1. α-Al<sub>2</sub>O<sub>3</sub>, nearest-neighbor Zn<sub>Al</sub>–Ca<sub>Al</sub> pair, most stable geometry for each charge state: DFT-r2SCAN (remark: the supercell may bias an open shell's anisotropy; not checked against measurements) dΔE_f/dε for (001) in-plane biaxial strain (positive in tension), q = -1, ε<sub>F</sub> = 0 at the VBM -580 meV/%, strain derivative of the defect formation energy for uniaxial stress along [100] (tensile strain positive), charge state -1, E<sub>F</sub> at the VBM, minimum over defect orientations -239 meV/%, max ∂E<sub>form</sub>/∂ε for [100] uniaxial stress, tension positive, maximum taken over orientations, charge state q = -1, ε<sub>F</sub> = VBM -183 meV/%
2. monoclinic Ga<sub>2</sub>O<sub>3</sub>, nearest-neighbor Sn<sub>Ga</sub>–Li<sub>Ga</sub> pair, most stable geometry for each charge state: HSEsol (remark: the supercell may bias an open shell's anisotropy; not checked against measurements) dΔE_f/dε for (001) in-plane biaxial strain (positive in tension), q = +1, ε<sub>F</sub> = 0 at the VBM -199 meV/%, strain derivative of the defect formation energy under uniaxial tension along [100], charge state +1, Fermi level at the VBM -93 meV/%